r2SCAN meta-GGA predicts that Y$_{3}$PdPt$_{2}$InSn$_{2}$ [Amm2, orthorhombic] has a plasma frequency of 3.61 eV, a rms Fermi velocity of 5.44 ×10⁵ m/s, a resistivity times mean free path of 21.2 ×10⁻¹⁶ Ω m², a lowest plasma frequency of 2.51 eV, a highest plasma frequency of 5.08 eV and a resistivity times mean free path along best axis of 11.1 ×10⁻¹⁶ Ω m².